At the mBEEF level, C3Mo2Ta2 in C2/m shows a density of states within about 0.2 eV of the Fermi energy of 0.397 states/eV per atom.